Calculated properties

According to DFT-PBEsol, GaIn<sub>3</sub>As<sub>3</sub>Sb in P3m1 (remark: without LO-TO splitting) has a top zone-centre optical mode of 240 cm^-1.
According to SOGGA, CsCdBiBr<sub>6</sub> in P312 (remark: doubtful) has a hole effective mass (harmonic mean over directions) of 6.547 m₀.
At the WC level, Cd2GeTe4 in I-4 shows a computed direct gap E<sub>g</sub>,dir of 0.504 eV.
According to DFT-r2SCAN, NiPdZn<sub>2</sub>As<sub>2</sub> in P-4m2 (under uniaxial strain of -0.75% in the [100] direction) has a mean atomic volume of 16.1 Å³/atom.
At the DFT (LDA) level, Mg<sub>2</sub>ZnCd<sub>2</sub>O<sub>5</sub> in Imm2 shows a mean atomic volume of 13.2 Å³/atom.
At the DFT-PBEsol level, CoMn<sub>7</sub> in Fm-3m (constrained to the CoNi<sub>7</sub> lattice) shows a lowest zone-center optical phonon frequency (negative if imaginary) of 139.5 cm^-1.
At the DFT-HSE06 level, Ca<sub>4</sub>Cd<sub>4</sub>Si<sub>3</sub>Ge in I4mm shows a computed E<sub>gap</sub> of 0.00 eV.
At the DFT-r2SCAN level, Cu<sub>3</sub>Ag<sub>3</sub>O<sub>2</sub> in P1 shows a mass per unit volume of 8.719 g/cc, a nearest-neighbor distance averaged over all atoms of 2.107 angstrom, a unit cell dimension a of 4.721 angstrom, a unit-cell edge length b of 4.966 angstrom, a unit cell dimension c of 5.054 angstrom and an Ag–neighbour distance averaged over the 2 closest atoms of 2.380 angstrom.